First-principles data

Q: What does r2SCAN give for the (10-12) surface of HfZrN2 (space group P63/mmc)?
A: The surface energy σ is 2.16 J m⁻².

Q: What does r²SCAN+D4 give for the (100) facet of RhAsSe (space group P2₁3, #198)?
A: The surface energy σ is 1.32 J m⁻².

Task: estimate the r2SCAN result for the (10-11) surface of Ru2B (space group P63/mmc).
Answer: surface energy σ 2.90 J m⁻²

Q: What does r2SCAN give for the (101̄0) facet of InCoZr (space group P6̄2m, #189)?
A: The surface energy σ is 1.82 J m⁻².

Q: What does PBEsol give for the (011) facet of Bi₃Rb₄SbF₁₆ (space group P1, #1)?
A: The surface energy σ is 0.24 J m⁻².

Task: estimate the r2SCAN result for the (010) facet of ordered CsI₀.₅Cl₂.₅ (space group P2₁/m, #11).
Answer: surface energy σ 0.09 J m⁻²

Task: estimate the r2SCAN result for the (11-23) surface of BaSrV2O6 (space group P63/mmc).
Answer: surface energy σ 0.88 J m⁻²

Task: estimate the r2SCAN result for the (210) facet of Ir₂Si (space group Fm3̄m, #225).
Answer: surface energy σ 2.31 J m⁻²

Task: estimate the r2SCAN result for the (102̄) facet of IrRhNdLaO₆ (space group P2₁, #4).
Answer: surface energy σ 1.78 J m⁻²

Task: estimate the r²SCAN+rVV10 result for the (011̄8) facet of SnInSiAs (space group R3m, #160).
Answer: surface energy σ 0.90 J m⁻²

Task: estimate the r²SCAN+U result for the (110) facet of RhFeMgO₄ (space group Imma, #74).
Answer: surface energy σ 1.69 J m⁻²

Task: estimate the r2SCAN result for the (201̄) facet of Sc₆O₅ (space group C2/m, #12).
Answer: surface energy σ 1.34 J m⁻²

Task: estimate the r2SCAN result for the (101̄3) facet of Nb₉Ge₂Sb (space group P3̄c1, #165).
Answer: surface energy σ 2.08 J m⁻²

Task: estimate the r2SCAN result for the (01-13) surface of BaLa2GeTe2 (space group P-3m1).
Answer: surface energy σ 0.56 J m⁻²

Q: What does r2SCAN give for the (110) facet of ordered Hf₁.₅Ti₀.₅ON₂ (space group Ibca, #73)?
A: The surface energy σ is 1.60 J m⁻².

Task: estimate the r2SCAN result for the (110) facet of sillenite-type Bi₁₂SiO₂₀.
Answer: surface energy σ 0.56 J m⁻²

Task: estimate the r²SCAN+rVV10 result for the (102) surface of Ag2GaAlSe4 (space group I-4).
Answer: surface energy σ 0.56 J m⁻²

Task: estimate the r2SCAN result for the (100) facet of NiCr (space group P4/mmm, #123).
Answer: surface energy σ 2.57 J m⁻²

Q: What does r2SCAN give for the (100) facet of AlCo₁₀Ta₁₀Ge₉ (space group P4̄, #81) (treated as non-magnetic)?
A: The surface energy σ is 2.81 J m⁻².

Q: What does r2SCAN give for the (401̄) facet of MoZr₅ (space group C2/m, #12)?
A: The surface energy σ is 1.70 J m⁻².

Q: What does r²SCAN+U give for the (211) facet of AuCu₃O₂ (space group I4₁32, #214)?
A: The surface energy σ is 0.82 J m⁻².

Task: estimate the r2SCAN result for the (10-10) surface of Dy3NiAl3Ge2 (space group P-62m) (no spin).
Answer: surface energy σ 1.19 J m⁻²

Q: What does r2SCAN give for the (10-1) surface of AgZn3AuO5 (space group Cm) (remark: may be polar)?
A: The surface energy σ is 0.99 J m⁻².

Q: What does r2SCAN give for the (101̄) facet of HBO₂ (space group P2₁, #4)?
A: The surface energy σ is 0.26 J m⁻².

Q: What does r²SCAN+rVV10 give for the (010) facet of Be₃ZnSe₄ (space group Pmn2₁, #31)?
A: The surface energy σ is 0.60 J m⁻².

Q: What does r2SCAN give for the (106) surface of Li3In2AlTe6 (space group I-42d)?
A: The surface energy σ is 0.38 J m⁻².

Q: What does r2SCAN give for the (101̄0) facet of ε-NbN (space group P6₃/mmc, #194)?
A: The surface energy σ is 1.90 J m⁻².

Task: estimate the r2SCAN result for the (201) facet of ZnSiS₃ (space group P4₂/mnm, #136) (remark: perhaps lowered by a distortion).
Answer: surface energy σ 0.31 J m⁻²

Task: estimate the r²SCAN+rVV10 result for the (110) surface of Sc2CuZn (space group Fm-3m).
Answer: surface energy σ 1.59 J m⁻²

Q: What does r²SCAN+rVV10 give for the (201) facet of In₃AsS₃ (space group Cm, #8)?
A: The surface energy σ is 0.55 J m⁻².

Task: estimate the r2SCAN result for the (110) surface of RbBaYWO6 (space group F-43m).
Answer: surface energy σ 1.21 J m⁻²

Task: estimate the r2SCAN result for the (001) facet of Zr₉S₂ (space group P2₁/c, #14).
Answer: surface energy σ 1.43 J m⁻²